When the (010) surface plane of NiFeB2 in P2_1/m, monoclinic (9.1 Å thick layer) is calculated with r2SCAN, the work function φ is 5.3 eV.